Calculated properties

a-InGaZnO (In:Ga:Zn = 5:1:3), In atom (bonded to 5 O at 2.07 to 2.17 Å) (the lower in coupling of 2 such), defect-free quenched configuration #4
functional: r2SCAN
remark: such values missed their lab check, which had only other elements; a learned potential made the glass; the sign means little, as η is near 1
¹¹⁵In NQCC (C_Q): 195 MHz
asymmetry parameter η of the electric field gradient tensor: 0.93

β-trisilicon tetranitride in P6$_{3}$/m, substitutional Mg on the Si site (Mg$_{Si}$), overall spin moment 1 μB when the defect charge is -1, 0 μB when it is -2
functional: HISS
ΔQ in the one-dimensional configuration coordinate diagram (-1/-2): 1.10 amu^½ Å
largest single-atom relaxation between charge states -1 and -2: 0.10 angstrom